According to HSE06, the Vac_In–Ga_Zn pair in monoclinic InGaZnO4 (No. 10) (cation-ordered structure, In site coordinated by 6 O, average distance 2.19 Å, total magnetic moment 1 μB for q = +1 and 2 μB for q = 0, metastable configuration for q = +1) (remark: may be a broken-symmetry spin state; one charge is never the lowest (negative U); the same atoms are lower as another defect) has a transition level above valence band (+1/0) of 0.53 eV and a transition level below conduction band (+1/0) of 2.49 eV.
At the binary-encounter-Bethe (BEB) theory on G0W0 levels//ωB97X-D3(BJ) level, gaseous Mo(EtCp)(CO)2 (name: dicarbonyl(ethylcyclopentadienyl)molybdenum) (remark: not checked against measurements) shows an electron-impact ionization rate coefficient (Maxwellian electrons, kT = 2 eV) of 1.9e-15 m³/s, an electron-impact ionization rate coefficient (Maxwellian electrons, kT = 3 eV) of 1e-14 m³/s, an electron-impact ionization rate coefficient (Maxwellian electrons, kT = 5 eV) of 5.2e-14 m³/s and an electron-impact ionization rate coefficient (Maxwellian electrons, kT = 10 eV) of 2.3e-13 m³/s.
According to LDA, polar Pca2₁ ZrO2 with cation-site fractions of 6.25% Zn and 6.25% Mo (unstressed, one Zr28Zn2Mo2O64 SQS, uniform polarization inversion, polar → tetragonal → reversed polar) (remark: not checked against measurements; the tetragonal structure is distorted) has an energy of the reversed state relative to the start, with the dopants left in place of -1.7 meV per formula unit and a spontaneous polarization (half the charge switched along c) of 55.6 μC/cm².
At the rev-vdW-DF2//r2SCAN+rVV10 level, SiMe3Cl adsorbed on hydroxylated α-Al2O3(1-102), with 4.1 terminal OH and 4.1 bridging OH per nm² (coverage 0.82 per nm², intact) (remark: not checked against measurements; at best metastable, as a reacted form is lower in r2SCAN+rVV10) shows an adsorption energy (negative if bound) of -0.41 eV.